Simulation summary

According to SevenNet-0 (machine-learned potential), wolframite-type MgMoO4 [P2/c] has a bulk modulus B0 of 120 GPa. At the MACE-MPA-0+D3(BJ) (machine-learned potential) level, PbLa4GeI4 [C2/m] shows a bulk modulus B0 of 26 GPa. At the r²SCAN level, Pb6SeS5 [P-62m] shows a bulk modulus B0 of 55 GPa. According to SevenNet-0 (machine-learned potential), MoIr2Co [I4/mmm] has a bulk modulus B0 of 249 GPa.